DFT results

rVV10 run on trigonal GeGa4STe6 [P-3m1, No. 164] finished: computed VBM–CBM gap = 0.00 eV
PBEsol run on monoclinic Zr3Cd2O8 [C2/m, No. 12] finished: computed VBM–CBM gap = 3.21 eV
r²SCAN run on monoclinic Sn2Mg2Se3Te [Cm, No. 8] finished: atomic volume = 25.8 A^3/atom
HSE06 run on cubic TiCu2Ru [F-43m, No. 216] finished: computed VBM–CBM gap = 0.00 eV
PBEsol run on hexagonal GaAuPt [P6_3/mmc, No. 194] finished: atomic volume = 15.5 A^3/atom
PET-OMat-S (machine-learned potential) run on Cd2ZnHgTe4 [Pm] finished: formation energy from the elements = -0.38 eV per atom
PBEsol run on tetragonal CaBaTe2 [P4/mmm, No. 123] finished: computed lowest direct bandgap = 1.395 eV
HSE06 run on monoclinic SnLi2Rb2O4 [C2/m, No. 12] (remark: doubtful: it includes the strain energy of another functional's geometry) finished: formation energy from the elements = -1.66 eV per atom